Ca2ScTaO6 (space group R3) | r²SCAN | formation energy from the elements -3.49 eV per atom
rhombohedral Ca3Ir2 (space group R-3, No. 148), compare: mixture | RPBE against the same mixture relaxed again | RPBE formation energy with respect to the mixture of competing phases 157 meV atom⁻¹
orthorhombic GeTe (germanium monotelluride) (space group Pca2_1, No. 29) | r2SCAN+D4 | density ρ 5.61 g cm⁻³ | energy above the convex hull of competing phases 58 meV atom⁻¹; vs experimental value: GeTe (rhombohedral, low-temperature, R3m): density = 6.29 g/cm³ (x-ray density)
rhombohedral GaO (gallium(II) oxide) (space group R-3, No. 148) | r²SCAN | self-trapping energy EST of a hole 0.48 eV | depth of the hole polaron level 1.52 eV
Ag2AlF5 (space group Immm), (001) surface, slab: large | the study of adsorption in HSE06 (starting from r2SCAN+rVV10's structures) | ΔE_ads(CO) at the HSE06 level -0.38 eV
cubic Sr2Pa2O7 (space group Fd-3m, No. 227) | HSE | calculated smallest valence-to-conduction band separation at the same k-point 2.98 eV
eta-AuSn4 (space group Ccce, No. 68) | r2SCAN+rVV10 | calculated electronic band gap 0.00 eV
trigonal CsScHf3Te2S6 (space group P-3m1, No. 164) | r2SCAN+rVV10 | net magnetic moment μ 0.00 μB per atom